Computed values

amorphous SiO2, reaction Si-O + H2S → Si-SH + H-O of one molecule with one Si-O bond, mean over 3 typical bonds; r2SCAN on r2SCAN+rVV10 geometries (remark: barely checked against measurements; a learned potential made the glass; probably about 0.2 eV too low, to judge by coupled cluster on molecules); transition-state energy (relative to the free gas and the empty glass): 2.34 eV; activation barrier (from the molecule's lowest state beside the bond): 2.09 eV
nitrided SiO2 on Si0.75Ge0.25(110) strained to Si, Si atom (bonded to 1 N at 1.71 Å and 3 Si at 2.35 to 2.36 Å; 1.1 Å into the Si0.75Ge0.25 from the interface) in a stack; PBEsol ΔSCF on HSE06 geometries (remark: atoms' shifts narrowly missed their lab check; one small model of the interface; the frozen core made Si's shifts 12% too large in test molecules); core-level Si 2p binding-energy shift (relative to the mean line inside the Si0.75Ge0.25): 0.22 eV; initial-state part of the Si 2p shift (relative to the mean line inside the Si0.75Ge0.25): -0.17 eV; final-state (screening) part of the Si 2p shift (relative to the mean line inside the Si0.75Ge0.25): 0.39 eV
gaseous [InCl2(OAc)]2; PBE0-D3(BJ); distance between the two central atoms: 3.929 Å
Al substituting for W at the (103)[010] symmetric tilt grain boundary in C11b WSi2, one solute atom per 1.00 nm²; DFT (PBEsol) (remark: not checked against measurements); Rice-Wang change in the work of separation per solute atom (negative if embrittling) (solute at its most stable site on either fracture surface): -2.43 eV